Simulation summary

ωB97M-V/SMD//B3LYP-D4 predicts that the aqueous cleavage of the Ge-O bond of Ge(OH)3-OSiH3 (a cluster model of SiGe's oxide) by F⁻ (4 further explicit waters, etchant at 1 mol/L, associative path) (remark: this method missed its lab check) has a gas-phase electronic energy component of the Gibbs free energy of activation at 25 °C of 81.2 kJ mol⁻¹, a contribution of implicit solvation to the free energy of activation at 25 °C of -17.8 kJ mol⁻¹, a ZPE contribution to ΔG‡ at 25 °C of -5.8 kJ mol⁻¹, a thermal enthalpy term ΔH‡_therm of the Gibbs energy of activation at 25 °C of -1.7 kJ mol⁻¹ and an entropy correction (-TΔS) to the Gibbs activation energy at 25 °C of 2.5 kJ mol⁻¹.

r²SCAN ΔSCF on r²SCAN+rVV10 geometries predicts that a surface O atom (bonded to 4 Al; level with the adsorbate-free surface's top heavy atom) beside reacted WCl6 (split into Cl5OW (with O from the slab, on Al) and Cl (on Al)) on bare (0001) surface of α-Al2O3 (θ = 0.73 nm⁻²) (remark: its lab check passed, but had no case like this; other products may be lower) has an O 1s binding energy (referenced to the vacuum level of the adsorbate-free surface, calibrated to one measured line) of 536.63 eV, an O 1s CLS relative to the substrate component of 1.29 eV, an O 1s initial-state shift vs. the substrate line of 0.99 eV and a final-state term of ΔE_B(O 1s) relative to the substrate peak of 0.30 eV.

LAK on r²SCAN geometries gives an O atom (bonded to 3 In; 3.96 Å from the defect) at an O vacancy (charge 0; the missing O was bonded to 1 In and 2 Ga; nearest metals Ga at 1.7 Å, Ga at 2.0 Å, In at 2.4 Å, In at 2.9 Å and Ga at 3.7 Å) in amorphous indium gallium oxide with an atomic In:Ga ratio of 2:1 (remark: such values missed their lab check; a learned potential made the glass; it may ionize in a larger cell) a ¹⁷O quadrupole coupling constant (C_Q) of 3.61 MHz.

HSE06//r²SCAN+rVV10 predicts that a single Cr adatom on Cl-terminated Si(111) (one Cl per surface Si atom) (remark: the same calculation in r2SCAN+rVV10 missed its lab check on barriers; the adatom is metastable, as it's lower once it enters or rearranges the surface; the program warned about an electronic state) has a minimum activation energy for surface diffusion by hopping of 0.089 eV.

HSE06 predicts that an O vacancy with added H and F near the interface of monoclinic HfO2(001) on amorphous SiO2 (within monoclinic HfO2, 0.7 Å away from interface no. 1) (remark: one site in one model) has a total spin magnetisation in charge state 0 of 0.00 Bohr magnetons.

transition-state theory on RPBE//r²SCAN+rVV10 gives the reaction PH2C(CH3)3(g) → PHC(CH3)3* + H* (dissociative adsorption; PHC(CH3)3 goes to the Ga atom and H to the P atom) at the two atoms of one dimer (bare Ga and bare P) on GaP(001)-2×4 mixed-dimer surface, clean (2.36 nm² surface cell) (remark: r2SCAN+rVV10 missed its lab check on barriers) a common logarithm of the rate coefficient in s⁻¹ for reaction from the adsorbed state at T = 400 °C of 6.9, a common logarithm of the rate coefficient in s⁻¹ for reaction from the adsorbed state at T = 550 °C of 8.0 and a common logarithm of the rate coefficient in s⁻¹ for reaction from the adsorbed state at T = 700 °C of 8.8.

harmonic transition-state theory on RPBE//rev-vdW-DF2 gives the dissociation of adsorbed CH3CH2I to adsorbed CH2CH2I and H on Rh(111) with 1.9 preadsorbed acetylacetonate ligands per nm² (1.57 nm² cell, acac: acetylacetonate) (remark: the reactant is unbound in this method, so this means little) a 200 °C forward rate constant, log10(k/s⁻¹) of 0.5, a 300 °C forward rate constant, log10(k/s⁻¹) of 2.5 and a 400 °C forward rate constant, log10(k/s⁻¹) of 3.9.

LAK on r²SCAN geometries gives an H atom (of a hydroxyl; nearest O at 0.980 and 2.06 Å; its O has Ga at 1.96 Å (which has 4 O), Zn at 2.07 Å (4 O), Ga at 2.09 Å (4 O)) at interstitial H (charge -1; as a hydroxyl; nearest metals Ga at 2.3 Å, Ga at 2.6 Å, Zn at 2.6 Å, Ga at 2.7 Å and In at 2.9 Å) in amorphous InGaZnO_x (In/Ga/Zn molar ratio 3/2/1) (remark: such values missed their lab check, which had only other elements; a learned potential made the glass; it may ionize in a larger cell; metals trap two of the electrons, and in HSE06 such forms are almost never as stable as charge +1) a C_Q(²H) of 0.251 MHz and an asymmetry parameter of the nuclear quadrupole interaction of 0.05.

r²SCAN+rVV10 gives the band of the rock of CH3 bonded to Si (mixed with the antisymmetric Si-C stretch of CH3 bonded to Si; the 2nd highest in wavenumber of 3 such; 2 modes per cell) at the reacting site after the step O-H* + SiMe3(NMe2) → O-SiMe3* + HNMe2 on α-cristobalite SiO2(101) with 4.9 single silanols per nm² (1.6 nm² cell) (remark: the product may have lower forms) a portion of the band attributable to the stated motion of 53 %.

r²SCAN+rVV10//rev-vdW-DF2 gives CH2OH adsorbed on Ru(10-15) precovered with 0.6 cymene per nm² (1.69 nm² cell, cymene: p-cymene) (remark: the same calculation in rev-vdW-DF2 missed its lab check on clean surfaces; the search may have missed a lower arrangement of the layer; the clean surface's cell may differ in width) an adsorption energy penalty vs. the clean surface (positive = weaker binding) of 0.01 eV.

rev-vdW-DF2 on r²SCAN+rVV10 geometries gives free-standing monolayer 1H-MoS2 at 6% biaxial tension with two S vacancies, one in each face and as close as possible, plus one adsorbed Ta atom (remark: the same calculation in r2SCAN+rVV10 missed its lab check) an adsorption energy at the most stable site, relative to the isolated atom (positive = bound) of 7.83 eV, a transition-state energy for penetration relative to the free atom of -6.59 eV, an energy of the most strongly bound site measured from the adatom state on the pristine sheet of -1.67 eV and an energy difference between the penetration transition state and an adatom on the pristine sheet, positive if the transition state is higher of -0.42 eV.

r2SCAN gives S trapped at a vacancy of Si in Ni2Si (Pnma) (S next to 9 Ni) a net Bader charge of sulfur of -0.67 e and a sulfur atomic volume V from Bader partitioning of 13.0 Å3.

HISS predicts that the point defect Fe_Al in rhombohedral AlLaO3 (M_tot = 3 μ_B at q = +2, M_tot = 2 μ_B at q = +1) (remark: the spin is unsure; such barriers missed their lab check, and real ones can be far lower) has a height of the crossing point above the initial-state minimum in the configuration coordinate diagram, hole capture at q = +1 of 0.01 eV and a Marcus activation energy for hole capture by the defect in charge state +1 of 0.00 eV.

PBE0-D3(BJ)//ωB97X-D3(BJ) predicts that the gas-phase reaction Co(CO)(NO)(pyridine) + e⁻ → Co(CO)(NO)⁻ + pyridine⁺ + e⁻ (py: pyridine) (remark: not checked against measurements) has a thermochemical threshold at 0 K of 8.71 eV.

DD-PBE0 on HSE06 geometries gives Be on Al's site next to Ti on Al's site in wurtzite AlN (P63mc) (charge +1, spin 1/2, about Cs symmetry, nucleus: N with 3 Al at 1.89 Å, with the most spin) an a_iso(¹⁴N) of 21.4 MHz, a dipolar hyperfine coupling T of ¹⁴N (A∥ = A_iso + 2T) of 35.3 MHz, an e²Qq/h (¹⁴N) of 5.78 MHz and a local spin population from Voronoi analysis of 0.766 electrons.

LAK on r²SCAN geometries predicts that a Ga atom (bonded to 4 O; 3.57 Å from the defect) at an O vacancy holding two H (charge 0; as two H on metals; the missing O was bonded to 1 In, 2 Ga and 1 Zn; nearest metals Ga at 2.0 Å, Ga at 2.2 Å, In at 2.3 Å, Zn at 2.8 Å and Ga at 3.4 Å) in amorphous InGaZnO_x (In/Ga/Zn molar ratio 2/3/1) (remark: such values missed their lab check; a learned potential made the glass) has a NQCC C_Q for Ga-71 of -8.6 MHz.